A hydrogen–indium defect pair (H<sub>i</sub>–In<sub>Hf</sub>) in monoclinic HfO<sub>2</sub> (P2<sub>1</sub>/c) (charge -1, spin 1/2, about C1 symmetry, nucleus: Hf with 7 O at 2.07 to 2.25 Å, 3.2 Å from the atom with the most spin) was studied in PBEsol on HSE06 geometries (remark: hardly checked against measurements for such a metal; this charge is never the stable one; the orbital term is left out, and may be large; the isotropic part lacks core polarization), where its isotropic ¹⁷⁷Hf hyperfine coupling a equals -10.2 MHz and its axial ¹⁷⁷Hf hyperfine coupling b (A∥ = a + 2b) equals 5.36 MHz.

Within r²SCAN on HSE06 geometries, a sulfur–fluorine defect pair (SO–FO) in α-quartz SiO<sub>2</sub> (q = 0, S = 1/2, approximately C1 symmetry) (remark: this charge is never the stable one) is found to have a net spin on all the F atoms of 0.00 electrons, a net spin on all the O atoms of 0.26 electrons, a net spin on all the S atoms of 0.13 electrons and a net spin on all the Si atoms of 0.60 electrons.